Simulation summary

Q: What does r²SCAN give for palladium(II) selenide (P4<sub>2</sub>/mmc)?
A: The shear modulus is 14 GPa and the Young's modulus is 39 GPa.

Task: estimate the optB86b-vdW result for SnTe (Pnma).
Answer: density 6.43 g/cm³ and energy above competing phases 27 meV/atom
Experiment gives SnTe (rock salt, Fm-3m) a density of 6410 kg/m³ (300 K).